Simulation summary

With HSE06, we obtain for WRu3Al2 in P4/mmm a density of states within about 0.4 eV of the Fermi energy of 0.313 states/eV per atom.
Calculations on WVC in P-3m1 with HSE06 yield a volume per atom of 11.5 Å^3/atom.
Calculations on Ag2ZnSiO4 in I-4 with r2SCAN yield a minimum optical phonon frequency ω_min at the Γ point (imaginary modes negative) of 46.68 1/cm.
Calculations on Zr3CN2 in P-3m1 with PET-OMAD-S (machine-learned potential) (remark: without LO-TO splitting) yield a highest phonon wavenumber at q = 0 (without LO–TO splitting) of 594 1/cm.